crystal	symmetry	functional	result
Na3La2NpTe6	C2/m	r2SCAN+rVV10	separation of the two highest valence bands in the VBM spin channel 0.02 eV
Tl3Ce2YS6	C2/m	r2SCAN+rVV10	separation of the two highest valence bands in the VBM spin channel 0.00 eV; energy distance to the opposite-spin VBM 1.02 eV
KPuBr5	C2/c	r2SCAN+rVV10	separation of the two highest valence bands in the VBM spin channel 0.00 eV
Cs2TlMoBr6	Fm-3m	r2SCAN+U+rVV10	separation of the two highest valence bands in the VBM spin channel 0.19 eV
RbLiHg2F8	P-1	r2SCAN	separation of the two highest valence bands in the VBM spin channel 0.77 eV
RaMn(CO3)F2	P63/m	r2SCAN+U	separation of the two highest valence bands in the VBM spin channel 0.00 eV
MgMnInO4	P4122	r2SCAN+U	separation of the two highest valence bands in the VBM spin channel 0.00 eV
CsFe(SeO3)(SeO4)	R32	r2SCAN+U	separation of the two highest valence bands in the VBM spin channel 0.00 eV